Within r2SCAN, palladium aluminum selenide (Pd5AlSe) (P4/mmm, #123) is found to have a maximum ρλ over the transport axes of 18.5 ×10⁻¹⁶ Ω m².
Au2Hf4CN (P-3m1, #164) was studied in r2SCAN, where its first-neighbor distance r(Hf–N) equals 2.26 Å, its first-neighbor distance r(Hf–C) equals 2.28 Å and its first-neighbor distance r(Hf–Au) equals 2.91 Å.
K2LiPaS4 (P2/m) was studied in r2SCAN+rVV10, where its effective mass of holes at 11° to the a-axis equals 1.9 m_e, its hole mass 11° off the ab-plane normal equals 2.7 m_e and its hole mass along the b-axis equals 3.8 m_e.
Within r2SCAN+U+rVV10, potassium sodium tungsten chloride (KNaWCl6) (P-31c, #163) is found to have an in-plane (ab) hole effective mass of 3.7 m_e and a m_h* along c of 6.5 m_e.
intermetallic PtIn5 (I4/mcm, #140) was studied in r2SCAN, where its spectral width of the indefinite-permittivity range equals 0.00 eV and its average imaginary part of the interband relative permittivity (800–2500 nm) equals 61.
Ni2CaGeAs (I4mm, #107) was studied in r2SCAN, where its Drude plasma energy ħΩ_p equals 4.67 eV, its rms Fermi velocity ⟨v_F²⟩^(1/2) equals 4.74 ×10⁵ m/s, its ρλ equals 11.5 ×10⁻¹⁶ Ω m², its lowest Drude plasma frequency equals 4.47 eV, its maximum Drude plasma frequency equals 5.04 eV and its resistivity scaling figure of merit ρλ for the best axis equals 11.3 ×10⁻¹⁶ Ω m².
intermetallic La2RuAg (P2/m, #10) was studied in r2SCAN, where its stiffness coefficient c44 equals 23.7 GPa, its stiffness coefficient c55 equals 18.2 GPa, its stiffness coefficient c66 equals 10.5 GPa, its stiffness coefficient c15 equals -0.1 GPa, its stiffness coefficient c25 equals 19.4 GPa and its stiffness coefficient c35 equals 4.8 GPa.
intermetallic Ru2AuZn9 (P4/mmm, #123) was studied in r2SCAN, where its mean net atomic charge of Ru from Bader analysis equals -0.53 e, its mean net atomic charge of Au from Bader analysis equals -0.83 e and its mean net atomic charge of Zn from Bader analysis equals 0.21 e.
intermetallic Cs3KCd2Sn2 (Pm, #6) was studied in HSE06, where its calculated direct band gap equals 0.69 eV, its calculated band gap with SOC equals 0.66 eV and its calculated direct band gap with SOC equals 0.69 eV.
intermetallic LaRhAl6 (P4/mmm, #123) was studied in r2SCAN, where its dip position in the reflection spectrum equals 480 nm and its reflectance R(λ_dip) equals 53 %.
rubidium neptunium fluoride (Rb5Np2F12) (C2/m, #12) was studied in HSE06, where its calculated E_g equals 0.30 eV.
IrS2H (R3m, #160) was studied in r2SCAN+rVV10, where its average volume per atom equals 16.3 Å³/atom.